Calculated properties

According to a mean-field microkinetic model on r2SCAN+rVV10//rev-vdW-DF2 (worse than guessing on published processes), thermal ALD of Co on Co(0001) from Co(iPr-amd)2, then Al(CH3)3 (doses: 10 Pa for 2 s then 100 Pa for 10 s, with 5 s purges, iPr-amd: N,N'-diisopropylacetamidinate) (remark: this model missed its lab check; the precursor already loosens a ligand as it lands; the model has no sink for the precursor's carbon, so any that stays limits growth; the precursor may be bound too weakly, as this method favours another spin; saturation is unsure, as dense layers rebuild the surface; no growth of Co, with solid C favoured; that may be false, as this functional puts deposition too far uphill) has a net Co growth per cycle (100 °C) of 0.00 atoms/nm² and a net Co growth per cycle (200 °C) of 0.00 atoms/nm².
At the DD-PBE0 on HSE06 geometries level, the (In$_{\mathrm{Si}}$ + C$_{\mathrm{Si}}$) complex in Si (charge 0, spin 1/2, about Cs symmetry, nucleus: C with 3 Si at 1.94 to 1.95 Å and 1 In at 2.31 Å, part of the defect, 4.17 Å from the atom with the most spin) (remark: the cell is far too small for this state) shows an isotropic ¹³C hyperfine coupling a of -0.37 MHz, an axial ¹³C hyperfine coupling b (A∥ = a + 2b) of 1.14 MHz and a net spin on the atom (in its Voronoi cell) of 0.008 electrons.
At the r2SCAN+rVV10 level, the ligand transfer F* + GaCl3 → Cl* + GaFCl2, which hands Cl to a top Hf atom (originally bonded to 5 F and 1 O) on a-HfO$_{2}$ with 6.7 F/nm² (1.19 nm² surface cell) (remark: one patch of a glass that a learned potential made; the surface is metastable, as it has a lower form) shows a Cl-Hf distance at the transition state (a bond that the reaction forms) of 2.47 Å, a Ga-F distance at the transition state (a bond that the reaction forms) of 1.84 Å, a Ga-Cl distance at the transition state (a bond that the reaction breaks) of 3.13 Å, a F-Hf distance at the transition state (a bond that the reaction breaks) of 2.16 Å and a lower bound on the transition state's imaginary frequency of 75 cm-1.
At the transition-state theory on r2SCAN+rVV10 level, the reaction O-GaCl2* + H2O → O-GaCl(OH)* + HCl (co-reactant's ligand exchange; following O-H* + GaCl3 → O-GaCl2* + HCl; the grafted Ga is bonded to one O and one OH of the surface) on SiO$_{2}$(101) (α-cristobalite, 4.9 single silanols/nm²) (1.63 nm² supercell) (remark: this method missed its lab check on barriers; a higher saddle may lie on the way) shows a log10 of the rate constant of crossing the barrier in s⁻¹ (from the adsorbed state, 400 °C) of 2.7.
At the r2SCAN + T-matrix and Boltzmann transport level, the point defect Ag$_{\mathrm{Si}}$ in 4H-SiC [P6$_{3}$mc, no. 186] (hexagonal Si position in the 4H lattice, charge q = -1, 2 unpaired e⁻, free-carrier scattering omitted, defects at 1E20/cm3, directional avg.) (remark: this method missed its lab check on dopants that give free carriers; leaves out scattering by the defect's spin or reorientation; may not be converged in the phonon mesh; rough, as its electronic state depends on the k-points; the force constants are rough; sensitive to a small gap between the defect's levels) shows a lattice thermal conductivity at 300 K (with only the defect's mass change) of 178 W/(m K).
According to LAK on r2SCAN geometries, Ce-doped MgZnO$_{2}$ (Pmc2₁), 6.25% Ce_Zn, 1.3×10²¹ cm⁻³ (ordered alloy, periodic dopants in charge state q = 0, undoped lattice parameters from r2SCAN, w/o SOC) (remark: not checked against measurements) has a mean energy of the second-lowest majority-spin Ce f level in the conduction band (above the valence band edge) of 4.63 eV, a bottom of the second-lowest majority-spin Ce f level in the conduction band (above the valence band edge) of 4.46 eV, a top of the second-lowest majority-spin Ce f level in the conduction band (above the valence band edge) of 5.06 eV, a filling of the second-lowest majority-spin Ce f level in the conduction band of 0.0 % and a share on Ce of the second-lowest majority-spin Ce f level in the conduction band of 82 %.
According to r2SCAN+rVV10, the band of the symmetric Mo-O stretch of O bonded to three Mo (one mode per cell) at the reacting site after the step OMe* → O* + CH3* (earlier: OMe is adsorbed alone) on adsorbate-free Mo(110) (cell area 1.1 nm²) (remark: not checked against measurements; the product may have lower forms) has an infrared intensity (per cell, field normal to the surface) of 4.3 km/mol.
At the optB88-vdW//rev-vdW-DF2 level, the elementary step *Zn(C$_{2}$H$_{5}$)$_{2}$ + *WCl$_{6}$ → *Zn(C$_{2}$H$_{5}$)$_{2}$Cl + *WCl$_{5}$ on the W(110) surface (remark: this method puts whole depositions too far uphill; a bond is so stretched that an adsorbate may be little more than its pieces) shows a reaction energy (each species adsorbed separately) of -2.18 eV.
According to PBEsol on r2SCAN geometries, Os impurity in Al1 Sc1 [Pm$\bar{3}$m, no. 221] (chemical potentials bounded by the elemental phases or spontaneous vacancy formation, competing compounds not considered) (remark: the same calculation in r2SCAN missed its lab check; this route is in doubt) has an equilibrium activation energy of diffusion by Sc vacancies, from its most stable site (Sc-rich) of 5.00 eV and an equilibrium activation energy of diffusion by Sc vacancies, from its most stable site (Al-rich) of 2.20 eV.
At the HSE06 level, the (Si$_{\mathrm{Zr}}$ + Al$_{\mathrm{Zr}}$) complex in monoclinic ZrO$_{2}$ [P2$_{1}$/c, no. 14] (charge 0, spin 1/2, about C1 symmetry, nucleus: Al with 6 O at 1.87 to 2.02 Å, part of the defect, 4.98 Å from the atom with the most spin) (remark: a lower, rearranged state exists) shows a quadrupole coupling eQVzz/h of ²⁷Al of 5.86 MHz, a field-gradient asymmetry η of 0.41 and a net spin on the atom (in its Voronoi cell) of 0.000 electrons.
At the TASK on r2SCAN geometries level, ZnSe (F-43m) with Sb on 6.25% of the Se sites (1.4×10²¹ cm⁻³) (periodic array of neutral dopants, at the undoped r2SCAN lattice, no spin-orbit coupling) (remark: not checked against measurements; its carriers are neither clearly free nor bound; the valence band edge is ill-defined) shows a computed mean energy of the minority-spin impurity band in the gap (above the valence band edge) of 0.32 eV, a computed bottom of the minority-spin impurity band in the gap (above the valence band edge) of 0.07 eV, a computed top of the minority-spin impurity band in the gap (above the valence band edge) of 0.63 eV, a filling of the minority-spin impurity band in the gap of 75 %, a share on Sb of the minority-spin impurity band in the gap of 40 % and a share on Sb's neighbors of the minority-spin impurity band in the gap of 19 %.
According to rev-vdW-DF2, an ordered monolayer of the thiol C10H5F17S (R-SH → RS* + ½ H2, R = 1H,1H,2H,2H-perfluorodecyl) on bare (110)-oriented NiAl surface (packing density 2.47 molecules/nm², 2 per supercell) has a number of gauche bonds in the tails of 0 per cell, a mean number of bonds to the surface of 2.5 per molecule, a mean bond length from the molecule's S to the surface's Ni of 2.30 Å and a mean bond length from the molecule's S to the surface's Al of 2.40 Å.
According to HSE06 on r2SCAN geometries, an O atom (bonded to 3 Ga and 1 Zn; 3.40 Å from the defect) at an O vacancy (charge +2; the missing O was bonded to 2 Ga and 2 Zn; nearest metals Ga at 2.2 Å, Zn at 2.4 Å, Ga at 2.4 Å, Zn at 2.7 Å and Zn at 2.8 Å) in amorphous Ga-Zn mixed oxide with a molar Ga-to-Zn ratio of 2:1 (remark: such values missed their lab check; a learned potential made the glass) has a quadrupole coupling C_Q of ¹⁷O of 1.64 MHz.
According to LC-ωPBE-D3(BJ)/SMD//B3LYP-D4, the aqueous cleavage of the Sn-O bond of SnF3-OSi(OH)3 (a cluster model of a silicate of Sn) by HF (3 further explicit waters, etchant at 1 mol/L, a path on which the metal first binds the new group) (remark: this method missed its lab check; includes the metal's uptake of water; the metal may hold too few waters; forms with a further bridge, which can be much lower, were left out) has a Gibbs energy of the reactant complex relative to the separated reactants (25 °C) of -104.1 kJ/mol, a Gibbs energy of the first transition state relative to the separated reactants (Sn-F forms, 25 °C) of -52.4 kJ/mol, a Gibbs energy of the first intermediate relative to the separated reactants (with the bond whole and a new group other than water on the metal, 25 °C) of -116.7 kJ/mol, a Gibbs energy of the second transition state relative to the separated reactants (H transfer, 25 °C) of -111.7 kJ/mol, a Gibbs energy of the second intermediate relative to the separated reactants (with the bond whole and a new group other than water on the metal, 25 °C) of -122.7 kJ/mol and a Gibbs energy of the third transition state relative to the separated reactants (Sn-O breaks, 25 °C) of -63.6 kJ/mol.
According to PBEsol on HSE06 geometries, C on O's site next to F on O's site in α-Al2O3 [R-3c] (charge 0, spin 1/2, about C1 symmetry, nucleus: O with 4 Al at 1.84 to 1.97 Å, 2.86 Å from the atom with the most spin) has an isotropic ¹⁷O hyperfine coupling a of -11.9 MHz, an axial ¹⁷O hyperfine coupling b (A∥ = a + 2b) of -3.67 MHz, a quadrupole coupling eQVzz/h of ¹⁷O of 2.26 MHz and a net spin on the atom (in its Voronoi cell) of 0.024 electrons.
At the r2SCAN level, O-vacancy defect near the interface of an amorphous ZrO$_{2}$ film on amorphous SiO$_{2}$ (at a depth of 0.6 Å in amorphous ZrO$_{2}$ from interface 2, with 1 Si and 2 Zr nearest neighbors, E$_{F}$ = E$_{VBM}$ of a-ZrO$_{2}$, relative to molecular O$_{2}$) (remark: one site in one model; a nearby site is lower; a lower state of another sort isn't counted; not checked against measurements) shows a formation energy (charge +1) of 4.47 eV.
According to HSE06, the point defect Au$_{\mathrm{i}}$ in cristobalite-like GeSe$_{2}$ [I$\bar{4}$2d, no. 122] (remark: a lower state may be missing; this method missed its lab check on levels) has an emission width at 300 K (hole capture at charge 0) of 0.49 eV.
At the ωB97M-V//PBE0-D3(BJ) level, the gas-phase reaction TaCl5(NH3) → TaCl5 + NH3 (remark: not checked against measurements) shows a Gibbs energy of reaction at 700 K and 1 bar of 18 kJ/mol.
According to PBEsol, the band of the bend of CH bonded to two C and O (mixed with the umbrella of CH3 bonded to C; 2 modes per cell) at the reacting site after the step O-AlMe(OiPr)* + H2O → O-Al(OH)(OiPr)* + CH4 (earlier: AlMe2(OiPr) monomer binds at O-H and loses Me as CH4) on amorphous InGaZnO$_{4}$ surface model (OH coverage = 6.9 nm⁻²) (cell area 1.2 nm²) (remark: such values missed their lab check in r2SCAN+rVV10; one small patch, and a learned potential made the glass; the product may have lower forms) has a harmonic wavenumber (intensity-weighted mean) of 1315 cm-1.
At the transition-state theory on RPBE with PBEsol's prefactor level, Ge_1 on Zr(0001) (remark: the same calculation in r2SCAN+rVV10 missed its lab check on barriers; the program warned about an electronic state; the slab's magnetism may be an artefact) shows a rate per path of hopping in the easiest direction (25 °C) of 7.7e+10 s⁻¹ and a rate per path of hopping in the easiest direction (100 °C) of 1.6e+11 s⁻¹.
At the rev-vdW-DF2 level, Zn at the coincidence interface between Ru(0001) and bilayer graphene (one solute in every 0.82 nm², 13:16 surface cells coincident, 13.9° twist, graphene lattice strained by -1% and -1%) (remark: the same calculation in r2SCAN missed its lab check; an idealized interface, with no sites tried inside the graphene) shows a Rice-Wang change in the work of separation per solute atom (negative if embrittling) (solute on the graphene fracture surface) of 1.59 eV.
At the r2SCAN + T-matrix and Boltzmann transport level, the point defect C$_{\mathrm{i}}$ in In1 P1 (N$_{defect}$ = 1e20 cm^-3, charge state +2, free-carrier scattering omitted) (remark: this method missed its lab check on dopants that give free carriers; the defect's scattering is probably a little low) shows a mean phonon-defect scattering rate from the force-constant change alone (0.5 THz) of 0.46 ns⁻¹, a mean phonon-defect scattering rate from the force-constant change alone (1 THz) of 52 ns⁻¹, a mean phonon-defect scattering rate from the force-constant change alone (1.5 THz) of 89 ns⁻¹, a mean phonon-defect scattering rate from the force-constant change alone (2 THz) of 67 ns⁻¹ and a mean phonon-defect scattering rate from the force-constant change alone (3 THz) of 74 ns⁻¹.
At the r2SCAN level, an O atom (bonded to 4 Zn; 3.16 Å from the defect) at an O vacancy (charge 0; the missing O was bonded to 5 Zn; nearest metals Zn at 1.9 Å, Zn at 2.0 Å, Zn at 2.1 Å, Zn at 2.4 Å and Zn at 2.6 Å) in amorphous Ga-Zn mixed oxide with a molar Ga-to-Zn ratio of 1:5 (remark: not checked against measurements; a learned potential made the glass; with the core hole its sign may differ) shows an initial-state O 1s binding-energy shift (relative to its element's mean in the defect-free film) of -0.34 eV and an initial-state O 1s binding-energy shift (relative to the same atom without the defect) of 0.20 eV.
At the ωB97M-V/SMD//B3LYP-D4 level, the second reaction intermediate of aqueous-phase cleavage of SiH$_{2}$(SiH$_{3}$)-SiH$_{3}$, a silicon cluster model, at the Si-Si bond by the F⁻ anion (4 further explicit waters, etchant at 1 mol/L, associative path; at this point: with the bond broken and a new group on the center) shows an intrinsic atomic orbital charge on the central Si of 0.90 e and an intrinsic atomic orbital charge on the leaving Si of -0.29 e.
According to ωB97X-D3(BJ), the gas-phase protolysis Ni(tmeda)ClF + HF → Ni(tmeda)F2 + HCl (tmeda: tetramethylethylenediamine) has a Ni-F distance (new bond in the first product) of 1.85 Å, a Ni-F Mayer bond order (new bond in the first product) of 0.68, a Hirshfeld charge on the Ni in the first product of 0.36 e, a H-Cl distance (new bond in the second product) of 1.28 Å and a H-Cl Mayer bond order (new bond in the second product) of 0.99.
According to LAK on r2SCAN geometries, a Ga atom (bonded to 4 O; 3.83 Å from the defect) at an O vacancy holding one H (charge +1; as H on metal; the missing O was bonded to 1 In and 2 Ga; nearest metals Ga at 1.7 Å, In at 2.1 Å, Ga at 2.3 Å, Ga at 3.2 Å and Ga at 3.4 Å) in amorphous In-Ga mixed oxide with a molar In-to-Ga ratio of 1:5 (remark: such values missed their lab check; a learned potential made the glass) has a quadrupole coupling C_Q of ⁷¹Ga of -24.7 MHz.
According to r2SCAN, Cu diffusion via vacancies in N1 Ta1 [P$\bar{6}$2m, no. 189] (Ta sublattice, paired with V_Ta, rich limits at the elemental references or the onset of spontaneous vacancy formation, other compounds not considered) (remark: this method missed its lab check; may not be converged with the cell's size; diffusion in real samples may be far faster) has an activation energy of diffusion with equilibrium vacancies (Ta-rich) of 6.62 eV and an activation energy of diffusion with equilibrium vacancies (N-rich) of 3.92 eV.
At the DD-r2SCAN level, the point defect Cl$_{\mathrm{As}}$ in As1 Ga1 (overall spin moment 0 μB when the defect charge is +2, 1 μB when it is +1) (remark: one charge is never the lowest (negative U); from an extrapolated curve; such values missed their lab check) shows a relaxation energy (charge +1, from the geometry of charge +2) of 0.16 eV and a Huang Rhys factor (charge +1, from the geometry of charge +2) of 12.
According to r2SCAN, substitutional tungsten (W_Ga) near the interface in an amorphous HfO$_{2}$-on-InGa$_{3}$Zn$_{2}$O$_{8}$ stack, both layers amorphous (interface 2, depth 0.9 Å into a-InGa$_{3}$Zn$_{2}$O$_{8}$, 4 oxygen neighbors) (remark: one site in one model; includes a wider rearrangement of the stack) has an effective correlation energy U (charge +1) of -0.19 eV.
At the transition-state theory on r2SCAN+rVV10 level, one He atom in non-crystalline GeSe (at one cell's bottleneck, in a ring of 11 Ge and 8 Se atoms, centred 2.29 Å from the nearest atom of the undisturbed glass, closest contact He to Ge 2.53 Å) (remark: not checked against measurements; a learned potential made the glass; uncertain by an order of magnitude or more; a real film may be far more permeable) shows a log10 of the permeability in mol/(m s Pa) (that cell's, dilute gas, 25 °C) of -26.3, a log10 of the permeability in mol/(m s Pa) (that cell's, dilute gas, 200 °C) of -21.5 and a log10 of the permeability in mol/(m s Pa) (that cell's, dilute gas, 400 °C) of -19.1.
At the LAK with a full core hole on r2SCAN geometries level, an O atom (neighbours Ga at 1.98 Å (which has 5 O), In at 2.08 Å (5 O), In at 2.16 Å (6 O)) in amorphous In-Ga mixed oxide with a molar In-to-Ga ratio of 2:1 (melt-quench model no. 4, without defects, 1 eV smearing, energy calibration from the experimental ZnO peak position) (remark: such values missed their lab check; a learned potential made the glass) shows an onset of the O K-edge absorption (where the cross-section reaches 0.25 Mb) of 531.70 eV, a centroid of the O K-edge absorption (over 528 to 548 eV) of 538.41 eV, a peak energy of the O K-edge absorption (1st of 2 peaks) of 534.2 eV and a peak energy of the O K-edge absorption (2nd of 2 peaks) of 539.2 eV.
According to optB88-vdW//rev-vdW-DF2, the loss of one H atom from adsorbed RuO$_{3}$(OH) to the Al/Ru-terminated RuAl(110) surface, leaving RuO$_{4}$* and H* (remark: the same calculation in rev-vdW-DF2 missed its lab check) has an activation barrier from the adsorbed reactant of 0.88 eV.